Calculated properties

Q: What does r2SCAN meta-GGA give for SrLa$_4$Pt$_4$ (space group Pnma, no. 62) (without spin polarization)?
A: The energy of formation is -1.09 eV/atom.

Q: What does DD-RSH-CAM give for alpha-B$_2$O$_3$?
A: The calculated band gap is 11.37 eV.
Measurements on it find a band gap of 9.0 eV (α, hexagonal).

Task: estimate the r2SCAN meta-GGA result for Li$_3$CrV$_2$O$_6$ (space group C2/m, no. 12).
Answer: shear modulus 85 GPa and Young's modulus 210 GPa

Task: estimate the the study of adsorption in HSE06 (starting from r²SCAN's structures) result for the (11-21) surface of HfRhGa (space group P-62m) (remark: on one of two sides that nearly tie).
Answer: adsorption energy of H by HSE06 -0.711 eV

Q: What does B3LYP give for LuBiO$_4$ (space group P42$_1$2, no. 90)?
A: The energy of formation is -2.06 eV/atom.

Task: estimate the r2SCAN meta-GGA result for a MnFe$_8$(211) slab (space group I4/mmm, no. 139).
Answer: work function 4.28 eV

Task: estimate the r²SCAN+rVV10 result for GeS$_3$ (space group P2$_1$/m, no. 11).
Answer: density 3.12 g/cm³, energy above competing phases 230 meV/atom and cohesive energy 3.39 eV/atom
Experimentally, GeS3 (amorphous) has a density of 2.5 g/cm³.

Task: estimate the r2SCAN meta-GGA result for CaCuAs2 (space group Pnma).
Answer: volume 19.9 Å³/atom

Q: What does r2SCAN meta-GGA give for DyAuGe (space group P6$_3$mc, no. 186)?
A: The bulk modulus is 104 GPa.

Task: estimate the r2SCAN meta-GGA result for Eu$_2$Co$_2$I (space group P6$_3$/mmc, no. 194).
Answer: bulk modulus 48 GPa

Task: estimate the r2SCAN meta-GGA result for the (111) surface of KBaBiWO6 (space group F-43m) (remark: perhaps lowered by a distortion).
Answer: surface energy 0.58 J/m2

Task: estimate the r²SCAN+rVV10 result for a neutral missing Te atom (V$_\text{Te}$) in InZr$_4$Te$_8$ (space group R$\bar{3}$m, no. 166) (tellurium chemical potential at its upper limit).
Answer: defect formation energy 2.63 eV

Task: estimate the optB86b-vdW result for CsDyS$_2$ (space group P6$_3$/mmc, no. 194) (remark: 4f moments left out).
Answer: net moment 0.00 μB/atom

Q: What does G0W0 from r²SCAN, before the exciton give for TiSnO$_4$ (space group P$\bar{4}$2$_1$m, no. 113)?
A: The calculated band gap by G0W0, before the exciton is 3.73 eV.

Task: estimate the r2SCAN meta-GGA result for TiCr$_3$Ge$_2$C$_2$ (space group P3m1, no. 156).
Answer: energy of formation -0.26 eV/atom

Task: estimate the r2SCAN meta-GGA result for a cubic pyrochlore Cd$_2$Nb$_2$O$_7$(111) slab (remark: may be polar).
Answer: surface energy 1.75 J/m2